First-principles data

1. diamond cubic elemental silicon in Fd-3m, no. 227, complex formed by Se on a lattice site and O at an interstitial site, charge +1, spin 1/2, about Cs symmetry, nucleus: O with 2 Si at 1.60 to 1.64 Å, part of the defect, 3.86 Å from the atom with the most spin: r2SCAN on HSE06 geometries (remark: probably depends on the cell's size) quadrupole coupling eQVzz/h of ¹⁷O -4.98 MHz, net spin on the atom (in its Voronoi cell) 0.007 electrons
2. reaction Ni(Me-amd)2* → Ni(Me-amd)* + Me-amd* on Al/Ni-terminated NiAl(110) precovered with 5.5 C2H5 per nm², 1.64 nm² cell, Me-amd: N,N'-dimethylacetamidinate: RPBE//rev-vdW-DF2 (remark: the layer rearranges into a lower form than its reference; the barrier may be far too high, as the path may not begin at the reactant's lowest pose; counts from the reactant's rearranged layer; the top may be too high, as its layer is in a higher form than the reactant's; the search may have missed a lower arrangement of the layer; the barrier may be far too high, as the top wasn't joined to the reactant; getting through the layer probably has a higher barrier; no saddle, as the path falls straight to the products; the reactant is unbound in this method, so this means little) energy of the proposed path's top above the adsorbed reactant 4.19 eV